Q: What does DFT-r2SCAN give for the complex formed by tungsten incorporated on the hafnium sublattice and an oxygen-site vacancy in monoclinic hafnium(IV) oxide [P2<sub>1</sub>/c] (O site in a shell of 3 Hf, mean radius 2.08 Å, charge states 0 and -1 with net moments of 2 μB and 3 μB respectively, the 0 state being metastable) (remark: the host also self-traps holes; such energies were too low in their lab check)?
A: The vertical emission energy for recombination of a valence band hole with the defect in charge state -1 is 2.59 eV and the optical ionization energy (vertical) for hole detrapping from charge 0 is 4.46 eV.

Task: estimate the DFT-r2SCAN result for technetium on a lattice site in elemental silicon (M<sub>tot</sub> = 1 μ_B at q = 0, M<sub>tot</sub> = 0 μ_B at q = -1) (remark: such energies were too low in their lab check).
Answer: vertical emission energy for recombination of a conduction band electron with the defect in charge state 0 0.52 eV, vertical excitation energy from the defect level to the CBM, initial charge state -1 0.63 eV, vertical emission energy for recombination of a valence band hole with the defect in charge state -1 0.14 eV and optical ionization energy (vertical) for hole detrapping from charge 0 0.25 eV

Task: estimate the DD-r2SCAN result for the complex formed by scandium incorporated on the silicon sublattice and the carbon self-interstitial in 4H-carborundum [P6<sub>3</sub>mc] (at a cubic (k) Si lattice site, total spin moment 0 μB in the +1 charge state and 1 μB in the 0 charge state) (remark: such values missed their lab check).
Answer: vertical emission energy for recombination of a conduction band electron with the defect in charge state +1 1.12 eV, vertical excitation energy from the defect level to the CBM, initial charge state 0 2.57 eV, vertical emission energy for recombination of a valence band hole with the defect in charge state 0 0.93 eV and optical ionization energy (vertical) for hole detrapping from charge +1 2.39 eV

Task: estimate the DD-r2SCAN result for Cu on Zr's site in monoclinic ZrO2 [P21/c] (net spin 0 μB at charge -1 and 1 μB at charge -2) (remark: the spin is unsure; the host also self-traps holes; such values missed their lab check).
Answer: vertical emission energy for recombination of a valence band hole with the defect in charge state -2 0.54 eV and optical ionization energy (vertical) for hole detrapping from charge -1 2.86 eV

Q: What does DD-r2SCAN give for S on O's site next to Zr on Si's site in α-quartz SiO2 [P3221] (net spin 0 μB at charge 0 and 1 μB at charge -1) (remark: such values missed their lab check)?
A: The vertical emission energy for recombination of a conduction band electron with the defect in charge state 0 is 0.65 eV, the vertical excitation energy from the defect level to the CBM, initial charge state -1 is 3.19 eV, the vertical emission energy for recombination of a valence band hole with the defect in charge state -1 is 7.39 eV and the optical ionization energy (vertical) for hole detrapping from charge 0 is 9.93 eV.